crystal & space group & functional & density of states at the Fermi energy [per eV per atom] \\
\hline
Nb5Pd4Au & P4/mmm & DFT (r2SCAN) & 0.72 \\
tetragonal Ru2Pt & I4/mmm & DFT (r2SCAN) & 0.81 \\
monoclinic Ru4Al13 & C2/m & DFT (r2SCAN) & 0.26 \\
orthorhombic Sc5Ti5Sn6 & Amm2 & DFT (r2SCAN) & 0.50 \\
tetragonal Zr2Zn & I4/mmm & DFT (r2SCAN) & 0.94 \\
ScNbCoRu & P4mm & DFT (r2SCAN) & 0.66 \\
tetragonal CaCu5In & I-4m2 & DFT (r2SCAN) & 0.35 \\
PbOsO3 & Fd-3m & DFT (r2SCAN) & 0.47 \\
Y4Ru3Zn & P4/mmm & DFT (r2SCAN) & 0.51 \\
tetragonal HfSbAs & P4/nmm & DFT (r2SCAN) & 0.43 \\
triclinic In3Ga2Sn3 & P-1 & DFT (r2SCAN) & 0.42 \\
MoPd6Pt2 & C2/m & DFT (r2SCAN) & 0.77 \\
monoclinic RbAl2Br8 & C2/m & r2SCAN+rVV10 & 0.29 \\
monoclinic VZn2Al8 & C2/m & DFT (r2SCAN) & 0.37 \\
monoclinic Ca2Ru2Si2C & C2/m & DFT (r2SCAN) & 0.35 \\
orthorhombic Mn2Pd5Ge & Pbam & DFT (r2SCAN) & 0.21 \\